DFT results

compound & space group & theory & result \\
\hline
Ag₈AuF₆ & P3̄ & r2SCAN meta-GGA & states at Fermi level with spin-orbit coupling 0.11 per eV per atom \\
EuPt₄Ag & F4̄3m & r2SCAN meta-GGA & states at Fermi level with spin-orbit coupling 0.97 per eV per atom \\
CaPd₅Sn₃ & Cmcm & r2SCAN meta-GGA & states at Fermi level with spin-orbit coupling 0.40 per eV per atom \\
HfCuZn2 & Cmcm & r2SCAN meta-GGA & states at Fermi level with spin-orbit coupling 0.43 per eV per atom; cohesive energy with spin-orbit coupling 3.44 eV/atom \\